Simulation summary

formula, symmetry, case, theory, remark, result
hexagonal close-packed titanium, -, "substitutional Al atom, 1-in-36 replacement", optPBE-vdW, -, density of electronic states g(E) within roughly 0.4 eV on either side of the Fermi level 1.299 states/eV per atom
AlCuTi4, No. 123, "neutral Ti vacancy (next to 4 Al and 8 Ti), 24 atoms/cell", BEEF-vdW, -, density of electronic states g(E) within roughly 0.4 eV on either side of the Fermi level 1.007 states/eV per atom
A15 chromium metal, -, "substitutional Lu atom (14-fold site), x_Lu = 12.5%", DFT (LDA), -, density of electronic states g(E) within roughly 0.4 eV on either side of the Fermi level 1.115 states/eV per atom
CsPd2F5, C2/c, -, DFT-r2SCAN, -, density of electronic states g(E) within roughly 0.4 eV on either side of the Fermi level 0.491 states/eV per atom
CIn2Ti4, No. 141, -, r²SCAN+D3(BJ)-ATM, -, density of electronic states g(E) within roughly 0.4 eV on either side of the Fermi level 0.720 states/eV per atom
S3Zr2, No. 163, "Ta at the Zr position (site 2 of 3), 1-in-16 replacement", GAM, -, density of electronic states g(E) within roughly 0.4 eV on either side of the Fermi level 0.473 states/eV per atom
CaCu2Si, No. 194, "Ag at the Cu position, 1-in-16 replacement", DFT-r2SCAN, doubtful, density of electronic states g(E) within roughly 0.4 eV on either side of the Fermi level 0.315 states/eV per atom
Ga2Ni5Pt, No. 139, "neutral Ni vacancy (next to 4 Ga and 8 Ni), 32 atoms/cell", r²SCAN+rVV10, -, density of electronic states g(E) within roughly 0.4 eV on either side of the Fermi level 0.686 states/eV per atom; spin polarization near the Fermi level -50.02 %; net spin magnetisation per cell 7.446 Bohr magnetons; largest local magnetic moment (spin contribution) 0.570 Bohr magnetons